Simulation summary

Formula & Case & Functional & Remark & Result \\
\hline
transition state of the gas-phase ligand exchange Ru(CH3)Cp(CO)2 + AlH3 → RuHCp(CO)2 + AlH2(CH3) & reaction path with 2S+1 = 1 & ωB97X-D3(BJ) & - & magnitude of the imaginary frequency 479 cm-1; Ru-Al distance (additional bond between the two reactants) 2.97 Å; Ru-Al Mayer bond order (additional bond between the two reactants) 0.22; total Hirshfeld charge on the first reactant's atoms 0.38 e \\
activated complex of the gas-phase reaction in which SiH4 silylates BCl3 to yield BCl2SiH3 and HCl & reaction path with 2S+1 = 1 & ωB97X-D3(BJ) & - & magnitude of the imaginary frequency 902 cm-1; B-H distance (additional bond between the two reactants) 1.45 Å; B-H Mayer bond order (additional bond between the two reactants) 0.22; total Hirshfeld charge on the first reactant's atoms -0.17 e \\
activated complex of the gas-phase reaction in which Si2H6 silylates SnCl4 to yield Sn(SiH3)Cl3 and SiH3Cl & reaction path with 2S+1 = 1 & ωB97X-D3(BJ) & - & magnitude of the imaginary frequency 262 cm-1; Sn-Si distance (additional bond between the two reactants) 2.91 Å; Sn-Si Mayer bond order (additional bond between the two reactants) 0.29; total Hirshfeld charge on the first reactant's atoms -0.20 e \\
the transition state of the gas-phase ligand exchange MoO2Br2 + BCl3 → MoO2BrCl + BBrCl2 & singlet path, step 2 of 2 & ωB97X-D3(BJ) & - & magnitude of the imaginary frequency 116 cm-1; total Hirshfeld charge on the first reactant's atoms 0.12 e \\
gas-phase addition TS for MoOCl3 + SiH4 → MoH(SiH3O)Cl3 & on the doublet potential energy surface & ωB97X-D3(BJ) & - & magnitude of the imaginary frequency 416 cm-1; Mo-Si distance (additional bond between the two reactants) 2.80 Å; Mo-Si Mayer bond order (additional bond between the two reactants) 0.25; total Hirshfeld charge on the first reactant's atoms -0.09 e; net spin population on the first reactant's atoms 1.00 \\
first-order saddle point on the gas-phase protolysis pathway from GeH4 + N2H4 to GeH3NHNH2 + H2 & reaction path with 2S+1 = 1 & ωB97X-D3(BJ) & - & magnitude of the imaginary frequency 1384 cm-1; Ge-H distance (additional bond between the two reactants) 2.12 Å; Ge-H Mayer bond order (additional bond between the two reactants) 0.13; total Hirshfeld charge on the first reactant's atoms -0.15 e \\
the transition state of the gas-phase addition MoO2Cl2 + BCl3 → MoO(BCl2O)Cl3 & singlet path & ωB97X-D3(BJ) & - & magnitude of the imaginary frequency 53 cm-1; total Hirshfeld charge on the first reactant's atoms 0.21 e \\
the transition state of the gas-phase abstraction PtF6 + CH3 → PtF5 + CH3F & doublet path & ωB97X-D3(BJ) & spin-contaminated & magnitude of the imaginary frequency 26 cm-1; total Hirshfeld charge on the first reactant's atoms 0.00 e; net spin population on the first reactant's atoms 1.99 \\